Simulation summary

Formula, Space group, Case, Theory, Remark, net spin moment [μB per atom]
BaMn3O4, No. 65, using the BaCu3O4 cell parameters, EV93, doubtful, 1.31